r2SCAN run on amorphous indium gallium oxide with an atomic In:Ga ratio of 1:2, In atom (bonded to 6 O at 2.00 to 2.61 Å), quenched structure 7, no defects (remark: such values missed their lab check, which had only other elements; a learned potential made the glass) finished: ¹¹⁵In NQCC (C_Q) = -352 MHz, asymmetry parameter η of the electric field gradient tensor = 0.08
r2SCAN run on amorphous indium zinc oxide with an atomic In:Zn ratio of 2:1, In atom (bonded to 5 O; 2.91 Å from the defect) at interstitial H (charge +1; as a hydroxyl; nearest metals In at 2.7 Å, In at 2.8 Å, Zn at 2.8 Å, In at 2.9 Å and In at 3.1 Å) (remark: such values missed their lab check, which had only other elements; a learned potential made the glass) finished: ¹¹⁵In NQCC (C_Q) = 195 MHz, asymmetry parameter η of the electric field gradient tensor = 0.77
LAK on r²SCAN geometries run on amorphous oxide with a metal composition of In:Ga:Zn = 2:3:1, In atom (bonded to 6 O; 3.44 Å from the defect) at an O vacancy holding one H (charge +1; as H on metal; the missing O was bonded to 2 In and 2 Ga; nearest metals Ga at 1.9 Å, In at 2.3 Å, Ga at 2.5 Å, In at 2.8 Å and Ga at 3.6 Å) (remark: such values missed their lab check, which had only other elements; a learned potential made the glass) finished: ¹¹⁵In NQCC (C_Q) = -242 MHz
HSE06 on r²SCAN geometries run on amorphous indium gallium oxide with an atomic In:Ga ratio of 1:1, In atom (bonded to 4 O; to 5 O without the defect; 2.44 Å from the defect) at an O vacancy holding one H (charge +1; as H on metal; the missing O was bonded to 1 In and 2 Ga; nearest metals Ga at 1.9 Å, Ga at 1.9 Å, In at 2.4 Å, In at 3.4 Å and Ga at 3.5 Å) (remark: such values missed their lab check, which had only other elements; a learned potential made the glass) finished: ¹¹⁵In NQCC (C_Q) = -282 MHz
r2SCAN run on amorphous In-Zn oxide (In:Zn = 1:2), In atom (bonded to 4 O and 1 H; to 5 O without the defect; 1.91 Å from the defect) at an O vacancy holding one H (charge -1; as H on metal; the missing O was bonded to 2 In and 2 Zn; nearest metals Zn at 1.9 Å, In at 1.9 Å, Zn at 2.4 Å, In at 2.6 Å and Zn at 3.0 Å) (remark: such values missed their lab check, which had only other elements; a learned potential made the glass; it may ionize in a larger cell; metals trap two of the electrons, and in HSE06 such forms are almost never as stable as charge +1; the sign means little, as η is near 1) finished: ¹¹⁵In NQCC (C_Q) = 148 MHz, asymmetry parameter η of the electric field gradient tensor = 0.98
r2SCAN run on amorphous In-Zn oxide (In:Zn = 5:1), In atom (bonded to 6 O at 2.03 to 2.52 Å), defect-free, quenched sample 6 (remark: such values missed their lab check, which had only other elements; a learned potential made the glass) finished: ¹¹⁵In NQCC (C_Q) = -175 MHz, asymmetry parameter η of the electric field gradient tensor = 0.42
HSE06 on r²SCAN geometries run on amorphous indium gallium oxide with an atomic In:Ga ratio of 3:1, In atom (neighbours O at 2.10, 2.20, 2.20, 2.20 and 2.39 Å; H at 1.89 Å; nearest metal In at 3.04 Å; 1.89 Å from the defect) at an O vacancy holding one H (charge +1; as H on metal; the missing O was bonded to 3 In and 1 Ga; nearest metals In at 2.1 Å, In at 2.1 Å, Ga at 2.4 Å, In at 2.6 Å and In at 3.6 Å) (remark: such values missed their lab check, which had only other elements; a learned potential made the glass) finished: ¹¹⁵In NQCC (C_Q) = -92 MHz, asymmetry parameter η of the electric field gradient tensor = 0.45
HSE06 on r²SCAN geometries run on amorphous oxide with a metal composition of In:Ga:Zn = 10:1:1, In atom (bonded to 5 O; 3.87 Å from the defect) at interstitial H (charge -1; as H on metal; nearest metals Ga at 1.6 Å, In at 2.9 Å, In at 3.1 Å, Zn at 3.2 Å and In at 3.3 Å) (remark: such values missed their lab check, which had only other elements; a learned potential made the glass; the structure isn't a minimum in HSE06; usually not the lowest form at this charge) finished: ¹¹⁵In NQCC (C_Q) = 194 MHz